Calculations on a two-atom system of uncharged Rb and Au in free space (lowest state found, head-on (180° c.m. scattering), c.m. energies) with scalar-relativistic LDA (remark: not checked against measurements) yield a distance of closest approach at 1000 eV of 0.712 Å and a distance of closest approach at 3000 eV of 0.520 Å.
With scalar-relativistic CCSD(T), we obtain for a two-atom system of uncharged Co and Bi in free space (lowest state found, head-on (180° c.m. scattering), c.m. energies) (remark: not checked against measurements; lacks spin-orbit coupling, which matters here; less sure, as one determinant describes the pair poorly) a distance of closest approach at 1 eV of 1.984 Å, a distance of closest approach at 3 eV of 1.865 Å, a distance of closest approach at 10 eV of 1.656 Å and a distance of closest approach at 100 eV of 1.152 Å.
Calculations on a two-atom system of uncharged Be and Si in free space (lowest state found, head-on (180° c.m. scattering), c.m. energies) with scalar-relativistic MP2 (remark: not checked against measurements) yield a distance of closest approach at 1 eV of 1.629 Å, a distance of closest approach at 3 eV of 1.496 Å, a distance of closest approach at 10 eV of 1.234 Å, a distance of closest approach at 30 eV of 0.911 Å, a distance of closest approach at 100 eV of 0.621 Å and a distance of closest approach at 300 eV of 0.4236 Å.
With scalar-relativistic MP2, we obtain for a two-atom system of uncharged Cs and Bi in free space (lowest state found, head-on (180° c.m. scattering), c.m. energies) (remark: not checked against measurements) a distance of closest approach at 300 eV of 1.074 Å, a distance of closest approach at 1000 eV of 0.800 Å and a distance of closest approach at 3000 eV of 0.584 Å.